Computed values

crystal; space group; system; theory; remark; result
amorphous InGaZnO4; -; "O atom (bonded to 2 In and 2 Zn; 3.12 Å from the defect) at interstitial H (charge +1; as a hydroxyl; nearest metals Zn at 2.3 Å, Ga at 2.5 Å, Zn at 2.6 Å, Ga at 2.7 Å and Zn at 3.4 Å)"; r²SCAN; "not checked against measurements; a learned potential made the glass; without the cell's charged background, about 0.2 eV higher per unit of positive charge; with the core hole its sign may differ"; "initial-state contribution to the O 1s binding energy shift from the average over O atoms in the defect-free film 0.08 eV; defect-induced initial-state shift in the O 1s binding energy of the same atom 0.60 eV"
clean Si(001)-2x1 with its in-plane lattice constant changed by +1.5%; -; reaction Al (adatom) + Si (top layer) → Al (top layer) + Si (adatom) (incorporation of an adatom), 2.44 nm² simulation cell; r²SCAN+rVV10; includes a change in the dimers' buckling and spins; "mean adatom–host bond distance for aluminum 2.58 Å; average Al–host bond length for Al in the top layer 2.42 Å"
[In(C₂H₈N₂)(OH)(H₂O)₃]2+ cation in aqueous media; -; "octahedral, singlet, ligand bound by 2 amine N; ligand, in any protonation state: ethylenediamine"; B3LYP-D4/C-PCM with no outer waters; -; "bond length r(O-H) at the H bearing the most positive charge 0.973 Å; zero-point energy correction 526.9 kJ mol⁻¹; coordination number of In 6"
an isolated pair of neutral Mg and Sc atoms; -; lowest electronic state found, relative to the separate atoms; scalar-relativistic MP2; not checked against measurements; "potential energy of interaction with the atoms 1.2 Å apart 33.53 eV; potential energy of interaction with the atoms 1.3 Å apart 23.20 eV; potential energy of interaction with the atoms 1.4 Å apart 16.36 eV; potential energy of interaction with the atoms 1.5 Å apart 11.89 eV; potential energy of interaction with the atoms 1.6 Å apart 8.888 eV; potential energy of interaction with the atoms 1.8 Å apart 5.282 eV"
gas-phase dissociative electron attachment e⁻ + AlMeI2 → AlMeI + I⁻; -; -; CCSD(T)//ωB97X-D3(BJ); not checked against measurements; thermodynamic threshold energy at 0 K 0.58 eV
amorphous fluorinated silicon oxide (SiOF) with 7 at.% fluorine (simulation cell Si₃₆F₈O₆₈); -; reaction Si-F + H2 → Si-H + HF of one molecule with one Si-F bond, at one 1.58 Å bond picked as typical, with the attacked Si bonded to F at 1.58, O at 1.60, O at 1.61 and O at 1.61 Å, and the leaving F to 1 Si, before the molecule comes; r²SCAN+rVV10; the glass is a bond-switching model; "partial charge of the attacked silicon from Bader analysis 3.28 e; leaving F Bader charge -0.85 e"
amorphous In-Ga-Zn-O (In:Ga:Zn = 2:1:2); -; "O atom (bonded to 2 In and 2 Zn; 3.14 Å from the defect) at interstitial H (charge +1; as a hydroxyl; nearest metals Ga at 2.4 Å, In at 2.4 Å, In at 2.7 Å, Zn at 2.8 Å and Zn at 3.0 Å)"; r²SCAN; "not checked against measurements; a learned potential made the glass; without the cell's charged background, about 0.2 eV higher per unit of positive charge; with the core hole its sign may differ"; "initial-state contribution to the O 1s binding energy shift from the average over O atoms in the defect-free film -0.10 eV; defect-induced initial-state shift in the O 1s binding energy of the same atom 0.17 eV"
m-ZrO₂ (P21/c); -; on a (101) polar-phase template at +3% epitaxial strain, each phase in its own minimum-energy orientation; HSE06 on r²SCAN+rVV10 geometries; not checked against measurements; calculated bandgap 5.65 eV
pair of neutral Be and Au atoms in vacuum; -; most stable electronic state found, E = 0 for the dissociated atoms; scalar-relativistic Hartree-Fock; not checked against measurements; "potential energy of interaction with the atoms 1 Å apart 42.00 eV; potential energy of interaction with the atoms 1.1 Å apart 26.15 eV; potential energy of interaction with the atoms 1.2 Å apart 16.28 eV; potential energy of interaction with the atoms 1.3 Å apart 9.992 eV; potential energy of interaction with the atoms 1.4 Å apart 5.899 eV; potential energy of interaction with the atoms 1.5 Å apart 3.204 eV"
pristine Ru(0001); -; "reaction Hf(NEtMe)4 → C12H31HfN4* + H* (by C-H scission; Hf(NEtMe)4 = tetrakis(ethylmethylamido)hafnium) at a full inhibitor layer of acetylacetone (enol) (bound by Hacac → C5H7O2* + ½ H2; 2.5 per nm²), less one molecule per cell,, 1.57 nm² periodic slab model"; optB88-vdW//r²SCAN+rVV10; "not checked against measurements; a product has no bond to the surface, and might desorb"; reaction energy to the adsorbed products, relative to the separated reactants -0.92 eV
splitting of adsorbed cyclo[CH(SiI₃)CHCHCHCH] into adsorbed Cp and adsorbed SiI₃ on the Co/Si-terminated (100) facet of CoSi; -; -; RPBE//rev-vdW-DF2; not checked against measurements; reaction energy with each species adsorbed separately -1.41 eV
one Cr atom on a substrate-free 1H-WS₂ single layer with an isolated S vacancy in the upper atomic plane of S; -; relaxed adsorption geometry, approach from above; r²SCAN+rVV10; -; "Q_B(Cr) 0.73 e; Hirshfeld atomic spin moment, Cr 4.06 Bohr magnetons; net spin magnetization 4 Bohr magnetons; closest Cr–W distance 2.72 Å"
Ru_5 supported on bare W₂N(001) with the tetragonal β-Mo₂N structure; -; most stable cluster geometry obtained, surface reaction not included; r²SCAN+rVV10; "this method missed its lab check; a larger cell may hold a lower, longer shape; rests on an intact structure that is metastable against reacting with the surface; the slab's magnetism may be an artefact; the surface is metastable, as it has a lower form"; "island binding energy per atom with respect to well-separated adatoms (> 0 if bound) 0.31 eV; energy to remove one atom from the cluster as an isolated adatom 0.81 eV; formation energy per metal atom (reference: bulk metal) 0.74 eV; per-atom atomization energy of the supported cluster, to free atoms and the bare surface 5.93 eV; E_frag (3 + 2 atoms, fragments adsorbed) 1.49 eV"
Si(100)-(2×1), with one F on each dimer atom; -; "etch step F2(g) → F (on a further Si and a further Si) + F (on the site's own Si), with the surface's Si-Si parted (the first reaction of F2 near the Si-Si dimer bond of (*Si)2(*SiF)SiF; biaxially strained by +2%), 1.23 nm² cell"; r²SCAN+rVV10; its k-points omit Γ, so the gap may be too wide; "energy of the highest occupied state of the initial slab, referenced to vacuum -6.90 eV; lowest unoccupied level of the slab relative to the vacuum level before reaction -5.51 eV"
interstitial F at the Σ3 (111)[1-10] symmetric tilt grain boundary in CsCl-type NiAl; -; 3.52 solute atoms per nm²; PBEsol + Landauer transport; "the same calculation in r2SCAN missed its lab check on pure metals' clean boundaries; the solute changed the boundary's structure; may not be converged"; "excess specific resistance relative to the clean boundary 0.502 fΩ m²; specific resistance 1.18 fΩ m²; mean electron reflection probability 56.1 %; Landauer conductance per unit area 0.4752 ×10¹⁵ S/m²"
(101) surface of α-cristobalite SiO₂ with 4.9 Q³ silanols/nm²; -; "band of the wag of CH2 bonded to C and Si (mixed with the rock of CH3 bonded to C; one mode per cell) at the reacting site after the step O-H* + Si(nPr)(OMe)3 → O-Si(nPr)(OMe)2* + MeOH, slab model with a cell area of 1.6 nm²"; rev-vdW-DF2; "such values missed their lab check in r2SCAN+rVV10; the product may have lower forms"; harmonic frequency 1205 cm-1
homogeneous gas-phase silylation step MoF₅ + SiH₄ → Mo(SiH₃)F₄ + HF; -; -; r²SCAN-D4//ωB97X-D3(BJ); not checked against measurements; enthalpy barrier at 298 K with respect to the free reactants on the doublet potential energy surface 119.0 kJ mol⁻¹
SrTiO₃-based perovskite alloy with 1 La on the Sr sublattice and 1 Al on the Ti sublattice per 4 formula units; -; lowest-energy config. found, stress σ = 0; r²SCAN+rVV10; not checked against measurements; E_form from 0.75 perovskite-type SrTiO₃ and 0.25 perovskite-type LaAlO₃ 36.7 meV per formula unit
(Zn, Ge)-codoped w-AlN with Zn on 25% and Ge on 25% of cation sites; -; σ = 0, monodomain, single SQS configuration, Al₂₄Zn₁₂Ge₁₂N₄₈; LDA; not checked against measurements; "elastic stiffness constant C11 350 GPa; elastic stiffness constant C12 134 GPa; elastic stiffness constant C13 105 GPa; elastic stiffness constant C33 379 GPa; elastic stiffness constant C44 93 GPa"
4H-silicon carbide; P6₃mc, no. 186; silicon-site cobalt, 4H polytype, charge -1, spin 2, on the hexagonal site of Si, about Cs symmetry, nucleus: C with 4 Si at 1.87 to 1.89 Å, 4.75 Å from the atom with the most spin, mean of 4 alike; r²SCAN on HSE06 geometries; "the ground state is unsure; in a test radical the isotropic part was over 25% off the all-electron value"; "isotropic ¹³C hyperfine coupling constant 2.47 MHz; dipolar part of the ¹³C hyperfine interaction, (A∥ − A_iso)/2 0.73 MHz"
sinoite (disilicon dinitride oxide); -; nitrogen-on-oxygen antisite, charge +1, spin 1, about Cs symmetry, nucleus: Si with 4 N at 1.69 to 1.77 Å, 1.77 Å from the atom with the most spin, mean of 2 alike; HSE06; "HSE06, which gave the structure, may spread the hole too far; the isotropic part lacks core polarization"; "Fermi-contact hyperfine coupling a for silicon-29 22.5 MHz; axial spin-dipolar term b of the ²⁹Si A-tensor (A∥ = a_iso + 2b) -0.39 MHz"
polar orthorhombic (Pca21) ZrO2 with Al on 6.25% of the cation sites, Gd on 6.25% of the cation sites and compensating vacancies on 3.12% of the O sites; -; stress-free, one quasi-random Zr28Al2Gd2O62 cell; r²SCAN+rVV10; "not checked against measurements; a more distorted form of the stress-free polar phase is lower"; "bulk modulus (Voigt–Reuss–Hill average) 187 GPa; G_H 84 GPa"
t-phase Hf₀.₅Zr₀.₅O₂ (P42/nmc) with 6.25% Gd (cation-site basis) and 1.56% compensating O vacancies (O-site basis); -; ε_xx = ε_yy = -2% referred to the polar phase's (001) plane, this phase's own lowest-energy orientation, one SQS realization, Hf₁₅Zr₁₅Gd₂O₆₃; r²SCAN+rVV10; -; "calculated density 8.372 g/cm3; ω_eff of the polar phonons 224 cm-1"
Si_Ir in IrSi(011) (Si termination, depth 3.5 Å); -; c > a > b cell setting; r²SCAN+rVV10 on rescaled rev-vdW-DF2 geometries; "the same calculation in rev-vdW-DF2 missed its lab check on pure metals; a whole plane shifted sideways, so it may depend on the slab's size"; substitutional energy of Si at the Ir site (μ_Si and μ_Ir from the pure solids) 1.44 eV